r²SCAN+rVV10 predicts that C$_{10}$H$_{10}$N$_2$O$_7$S$_2$Zn$_2$ in C2/c has an electron effective mass along the b axis of 3.4 m0 and a m$_e$*[100] of 9.3 m0.
r²SCAN+rVV10 gives Cs3CeHo2Te6 in C2/m an electron mass 9° off the a-axis of 4.0 m0, an electron effective mass along the b axis of 4.5 m0 and an electron m* at 9° relative to the a–b plane normal of 4.5 m0.
r2SCAN gives monoclinic LiZrO(PO4) in C2/c an electron effective mass along the b axis of 1.5 m0, an electron m* at 9° relative to [10$\bar{1}$] of 1.8 m0 and an electron m* at 9° relative to [101] of 4.5 m0.
r2SCAN predicts that CaAl9ZrO15(BO3) in P63/m has a m$_n$* parallel to the (001) plane of 1.7 m0 and a conduction-band effective mass along c of 0.67 m0.
r2SCAN predicts that CsIrO$_4$ in C2/c has an electron effective mass along a direction 10° from [001] of 7.0 m0 and a conduction-band effective mass 10° off the bc-plane normal of 11 m0.
r2SCAN gives Cu$_2$MgCr$_4$S$_8$ in R$\bar{3}$m a m$_n$* parallel to the (001) plane of 0.90 m0 and a conduction-band effective mass along c of 0.61 m0.
r2SCAN gives Na2LaIrH8 in P-3m1 a m$_n$* parallel to the (001) plane of 1.3 m0 and a conduction-band effective mass along c of 0.57 m0.
r2SCAN predicts that MgGa$_2$SnN$_4$ in I$\bar{4}$2m has a m$_n$* parallel to the (001) plane of 0.17 m0 and a conduction-band effective mass along c of 0.17 m0.
r2SCAN predicts that Ag$_2$HgF$_4$ in Imma has a conduction-band effective mass along c of 0.39 m0, an electron effective mass along the b axis of 0.46 m0 and a m$_e$*[100] of 0.51 m0.
r²SCAN+U gives monoclinic calcium iron molybdenum oxide (Ca2FeMoO6) in C2/m a conduction-band effective mass 18° off the bc-plane normal of 1.2 m0, an electron effective mass along the b axis of 1.7 m0 and an electron effective mass along a direction 18° from [001] of 3.4 m0.
r²SCAN+rVV10 gives MgZrCl$_6$ in P$\bar{3}$1c a m$_n$* parallel to the (001) plane of 8.2 m0 and a conduction-band effective mass along c of 21 m0.
r²SCAN+rVV10 gives Sr2InS4 in P-1 a m$_e$*[100] of 0.29 m0, an electron m* at 12° relative to [01$\bar{1}$] of 8.0 m0 and an electron m* at 4° relative to [011] of 11 m0.
r²SCAN+rVV10 gives C$_5$H$_{10}$ClN$_3$ in P2$_1$/c an electron mass 2° off the a-axis of 1.6 m0, an electron effective mass along the b axis of 3.2 m0 and an electron m* at 2° relative to the a–b plane normal of 13 m0.
r²SCAN+U+rVV10 gives KCdMnCl$_5$ in C2/c an electron effective mass along a direction 16° from [001] of 0.48 m0, an electron effective mass along the b axis of 0.65 m0 and a conduction-band effective mass 16° off the bc-plane normal of 0.68 m0.
r²SCAN+rVV10 predicts that RbMgAsO$_4$·6H$_2$O in Pmn2$_1$ has a m$_e$*[100] of 0.50 m0, a conduction-band effective mass along c of 0.51 m0 and an electron effective mass along the b axis of 0.53 m0.
r2SCAN gives AgBiP2O7 in P21/c a conduction-band effective mass 8° off the bc-plane normal of 0.58 m0, an electron effective mass along a direction 8° from [001] of 1.1 m0 and an electron effective mass along the b axis of 1.1 m0.